DFT results

When the Zr-Rh-Pd-Sn compound ZrRhPdSn [F-43m, no. 216] is calculated with DFT (r2SCAN), the electrons per atom (filled shells, Sn 5s) is 1.3, the band centre from the Fermi level (filled shells, Sn 5s) is -8.57 eV, the electrons per atom (filled shells, Sn 5p) is 2.9 and the band centre from the Fermi level (filled shells, Sn 5p) is -3.78 eV.
We ran r2SCAN+rVV10 on C14H18BrNO3 [P-1] and found that its hole mass (at 6° from a) is 8.1 m_e and its hole mass (at 6° from the normal to the ab plane) is 26 m_e.
When the La-Y-In compound LaYIn2 [P4/mmm, no. 123] is calculated with DFT (r2SCAN), the field gradient Vzz (La) is -0.43 ×10²¹ V/m², the field gradient's asymmetry (La) is 0.00, the quadrupole coupling size (La) is 2.16 MHz, the highest NQR line (La) is 0.464 MHz, the field gradient Vzz (Y) is 0.70 ×10²¹ V/m² and the field gradient's asymmetry (Y) is 0.00.
When Cs2HfF6 (cesium hafnium fluoride) [P-3m1, no. 164] is calculated with DFT (r2SCAN), the electron density of states mass is 0.83 m_e, the effective density of conduction states at 300 K is 1.9e+19 per cm³, the distance to the next conduction band is 0.13 eV, the hole mass is 23 m_e, the hole density of states mass is 28 m_e and the effective density of valence states at 300 K is 3.7e+21 per cm³.
When Na2TlCdF8 (sodium thallium cadmium fluoride) [Pmmm, no. 47] is calculated with DFT (r2SCAN), the mean Bader basin volume (Na) is 7.8 Å³, the mean Bader basin volume (Tl) is 14.1 Å³, the mean Bader basin volume (Cd) is 13.1 Å³ and the mean Bader basin volume (F) is 13.8 Å³.
When C9H10ClCuNO3P [P-1, no. 2] is calculated with r2SCAN+rVV10, the nearest neighbours (N–Cu) is 1.91 Å and the nearest neighbours (H–Cl) is 2.06 Å.
When La2Rh3Ge5 (lanthanum rhodium germanide) [Ibam, no. 72] is calculated with DFT (r2SCAN), the shear modulus is 54.6 GPa, the Young's modulus is 143 GPa, the Poisson ratio is 0.31, the density is 8.36 g/cm³, the hydrostatic bulk modulus is 125 GPa and the universal anisotropy index is 0.36.
When K3CeP2S8 [P2_1/c, no. 14] is calculated with hybrid DFT (HSE06), the theoretical band gap is 3.45 eV.